compound, method, remark, thermodynamic threshold (T = 0 K) [eV]
gas-phase dissociative electron attachment e⁻ + TiEtCl2 → TiEtCl⁻ (rearranged) + Cl, ωB97M-V//ωB97X-D3(BJ), not checked against measurements; a ground state's spin is unsure, 4.10
gas-phase ion-pair formation e⁻ + AlH3(SMe2) → AlH2(SMe2)⁺ + H⁻ + e⁻, B2GP-PLYP-D3(BJ)//ωB97X-D3(BJ), not checked against measurements, 8.50
electron-impact cracking of ZrF2(OH)2 gas to ZrF(OH)2⁺ + F + 2e⁻, B2GP-PLYP-D3(BJ)//ωB97X-D3(BJ), not checked against measurements, 13.52
gas-phase dissociative ionization e⁻ + AlMe(OEt) → AlMe⁺ + OEt + 2 e⁻, B2GP-PLYP-D3(BJ)//ωB97X-D3(BJ), not checked against measurements; a structure keeps a stray imaginary mode, 11.09